Compound	Symmetry	Case	Method	Remark	Defect formation energy [eV]
Y3CuSiSe7	P63	neutral Li interstitial, 24-atom cell, from the pure elements	vdW-DF-cx	doubtful: it includes the strain energy of another functional's geometry	0.48
SiS	-	neutral vacancy on the S sublattice (V$_\text{S}$) in a sheet, in the silicon-rich limit, using a cell of 48 atoms	DFT-PBEsol	-	1.16
CdHg$_{3}$Zn$_{3}$Te$_{7}$	#160	neutral vacancy on the Hg sublattice (V$_\text{Hg}$) (site 3 of 3), 42-atom cell, μ$_{i}$ = μ$_{i}$(pure element)	DFT (LDA)	doubtful: it includes the strain energy of another functional's geometry	1.67
Zr2Ru12Si7	P-6	neutral Zr interstitial, 42-atom cell, from the pure elements	hybrid DFT (HSE06)	doubtful: it includes the strain energy of another functional's geometry	1.89
Ag$_{6}$Cu$_{5}$Al	#38	neutral interstitial B (B$_\text{i}$), 36-atom cell, μ$_{i}$ = μ$_{i}$(pure element)	BEEF-vdW	doubtful: it includes the strain energy of another functional's geometry	1.79
Ga2Al6As5Sb3	Cm	neutral Sb vacancy (site 1 of 3), 48-atom cell, from the pure elements	MACE-MPA-0 (machine-learned potential)	-	2.29
Pd$_{2}$CuSn	#123	neutral vacancy on the Cu sublattice (V$_\text{Cu}$), 32-atom cell, μ$_{i}$ = μ$_{i}$(pure element)	DFT (r2SCAN)	-	0.31
HfZrCr4	F-43m	neutral Zr-on-Hf antisite, 24-atom cell, from the pure elements	WC	doubtful: it includes the strain energy of another functional's geometry	0.16
Ga$_{5}$Al$_{2}$As$_{5}$Sb$_{2}$	#8	neutral vacancy on the Sb sublattice (V$_\text{Sb}$) (next to 4 Ga), 42-atom cell, μ$_{i}$ = μ$_{i}$(pure element)	DFT (r2SCAN)	-	2.53
Sr$_{3}$RhN$_{3}$	#176	neutral vacancy on the Rh sublattice (V$_\text{Rh}$), 28-atom cell, μ$_{i}$ = μ$_{i}$(pure element)	DFT (r2SCAN)	-	3.70
Pd$_{12}$AuSn$_{3}$	#123	neutral vacancy on the Sn sublattice (V$_\text{Sn}$) (site 1 of 2), 32-atom cell, μ$_{i}$ = μ$_{i}$(pure element)	MACE-MPA-0 (machine-learned potential)	-	3.37
Sr$_{2}$Cu$_{3}$NiAs$_{4}$	#115	neutral vacancy on the As sublattice (V$_\text{As}$) (site 2 of 3), 30-atom cell, μ$_{i}$ = μ$_{i}$(pure element)	DFT (r2SCAN)	-	0.58
Sn$_{6}$GeSi$_{5}$	#156	neutral vacancy on the Sn sublattice (V$_\text{Sn}$) (site 5 of 6), 36-atom cell, μ$_{i}$ = μ$_{i}$(pure element)	DFT (r2SCAN)	-	3.60
Ga2AlN3	Pm	neutral N vacancy (site 3 of 6), 24-atom cell, from the pure elements	PET-MAD-S 1.6 (machine-learned potential)	-	3.37
TiVCrMn	#216	neutral Cr-on-vanadium antisite defect (Cr$_\text{V}$), 32-atom cell, μ$_{i}$ = μ$_{i}$(pure element)	MS-PBEl	doubtful: it includes the strain energy of another functional's geometry	0.37
LaTa$_{2}$Ru$_{3}$	#123	neutral vacancy on the La sublattice (V$_\text{La}$), 24-atom cell, μ$_{i}$ = μ$_{i}$(pure element)	MS-PBEl	doubtful: it includes the strain energy of another functional's geometry	2.33
VCoPtPd	#119	neutral vacancy on the Co sublattice (v$_\text{Co}$), 32-atom cell, μ$_{i}$ = μ$_{i}$(pure element)	PET-OMat-S (machine-learned potential)	-	1.41
AuCu$_{7}$	#225	neutral vacancy on the Au sublattice (V$_\text{Au}$), in the copper-rich limit, using a cell of 32 atoms	SOGGA	-	1.61
AgAlSiTe4	I-4	neutral Te interstitial, 35-atom cell, from the pure elements	WC	doubtful: it includes the strain energy of another functional's geometry	1.68
Fe3Ir13	Amm2	neutral Fe-on-Ir antisite (site 3 of 7), 32-atom cell, Ir-rich	DFT (r2SCAN)	-	0.02
SnPtSe$_{4}$	#164	neutral Sn-on-Se antisite defect (Sn$_\text{Se}$) (site 1 of 4), 48-atom cell, μ$_{i}$ = μ$_{i}$(pure element)	HSE06+D3(BJ)	doubtful: it includes the strain energy of another functional's geometry	0.43
Ti$_{5}$Hf$_{2}$C$_{2}$N$_{5}$	#2	neutral vacancy on the N sublattice (V$_\text{N}$) (next to 6 Ti), 28-atom cell, μ$_{i}$ = μ$_{i}$(pure element)	r2SCAN+SOC	doubtful: it includes the strain energy of another functional's geometry	3.25
KNaNbOF$_{5}$	#129	neutral vacancy on the Na sublattice (V$_\text{Na}$), 36-atom cell, μ$_{i}$ = μ$_{i}$(pure element)	SevenNet-0 (machine-learned potential)	-	4.60
InAl$_{5}$P$_{6}$	#21	neutral P-on-Al antisite defect (P$_\text{Al}$) (site 2 of 3), 24-atom cell, μ$_{i}$ = μ$_{i}$(pure element)	DFT (LDA)	doubtful: it includes the strain energy of another functional's geometry	2.84
Co3Ga3Ge	R-3m	neutral Ge vacancy, 28-atom cell, from the pure elements	DFT-PBEsol	-	1.22
Ga4N3As	Pm	neutral Ga-on-As antisite, 32-atom cell, from the pure elements	hybrid DFT (HSE06)	doubtful: it includes the strain energy of another functional's geometry	0.87
BeCd2HgTe4	Pmm2	neutral Te vacancy (next to 1 Be), 32-atom cell, from the pure elements	TPSS	doubtful: it includes the strain energy of another functional's geometry	1.62
LaPdCd	#157	neutral vacancy on the Cd sublattice (V$_\text{Cd}$), 27-atom cell, μ$_{i}$ = μ$_{i}$(pure element)	DFT-PBEsol	-	1.61
InGaPSb	#8	neutral vacancy on the In sublattice (V$_\text{In}$) (next to 1 P and 3 Sb), 36-atom cell, μ$_{i}$ = μ$_{i}$(pure element)	DFT-PBEsol	-	1.76
Ti$_{6}$NO$_{2}$	#162	neutral vacancy on the O sublattice (V$_\text{O}$), 27-atom cell, μ$_{i}$ = μ$_{i}$(pure element)	hybrid DFT (HSE06)	doubtful: it includes the strain energy of another functional's geometry	5.25
SrPdZnGe$_{2}$	#119	neutral interstitial He (He$_\text{i}$), 25-atom cell, μ$_{i}$ = μ$_{i}$(pure element)	DFT-PBEsol	-	1.60
MgCd$_{5}$S$_{4}$Te$_{2}$	#156	neutral vacancy on the S sublattice (V$_\text{S}$) (site 2 of 4), 36-atom cell, μ$_{i}$ = μ$_{i}$(pure element)	PET-OMAD-S (machine-learned potential)	-	2.83